Calculated properties

Crystal, Symmetry, Functional, Effective mass of electrons [mₑ]
CaNi(SeO4)2, R-3, r²SCAN+U, 0.50